r2SCAN run on Fe₂TaGe (Fm3̄m) finished: d ln μ/d ln V of the magnetic moment μ = 2.59, bulk modulus B = 192 GPa
r2SCAN run on Ba₂MgPt₂ (Immm) finished: average volume per atom = 27.5 Å3/atom
r2SCAN run on Mg₅Ag₃ (I4/mcm) finished: unscreened intraband plasma energy = 4.83 eV, smallest principal Drude plasma energy ħω_p = 4.77 eV, position of the lowest plasmon resonance = 9.99 eV, plasmonic quality factor −ε_1/ε_2 at 633 nm = 1.7, solar absorptivity of the opaque material = 18 %, T_lum (film thickness 10 nm) = 20 %
r2SCAN run on Sr₂Ti₄O₉F₂ (C2/m) finished: minimum Ti–O interatomic distance = 1.76 angstrom, minimum Ti–F interatomic distance = 2.29 angstrom, minimum Sr–F interatomic distance = 2.47 angstrom